InV5C2 (space group Immm, #71) | MACE-MPA-0 (machine-learned potential) | bulk modulus 217 GPa